Simulation summary

Within DFT (r2SCAN), an ordered alloy with Be on 1 of 16 Si sites in Si (Fd-3m) (neutral Si15Be cell of symmetry F-43m, in shear on (111) along [11-2], other stresses relaxed) is found to have a strain normal to the shear plane at 21% shear strain of -0.7 %, a strain normal to the shear plane at 24.5% shear strain of -0.8 %, a strain normal to the shear plane at 28% shear strain of -0.8 %, a strain normal to the shear plane at 31.5% shear strain of -0.8 %, a strain normal to the shear plane at 35% shear strain of -1.0 % and a strain normal to the shear plane at 38.5% shear strain of -1.3 %.

Within DFT (r2SCAN), HfO2 (P21/c) (baddeleyite structure, axes a < b < c, β = 100°, in shear on (011) along [-100], other stresses relaxed) is found to have a strain normal to the shear plane at 1.4% shear strain of -0.1 %, a strain normal to the shear plane at 3.5% shear strain of -0.2 %, a strain normal to the shear plane at 7% shear strain of -0.4 %, a strain normal to the shear plane at 10.5% shear strain of -0.5 %, a strain normal to the shear plane at 14% shear strain of -0.6 % and a strain normal to the shear plane at 15.8% shear strain of -0.9 %.

AlN (P63mc) (wurtzite structure, in shear on (11-22) along [-1-123], other stresses relaxed) was studied in DFT (r2SCAN), where its strain normal to the shear plane at 21% shear strain equals 3.6 %, its strain normal to the shear plane at 24.5% shear strain equals 4.3 %, its strain normal to the shear plane at 26.2% shear strain equals 4.7 % and its strain normal to the shear plane at 28% shear strain equals 4.9 %.

Within DFT (r2SCAN), SiC (P63mc) (4H polytype, in shear on (11-20) along [0001], other stresses relaxed) (remark: past the first instability in r2SCAN) is found to have a strain normal to the shear plane at 35% shear strain of -3.7 %, a strain normal to the shear plane at 36.5% shear strain of -3.9 % and a strain normal to the shear plane at 38.5% shear strain of -3.9 %.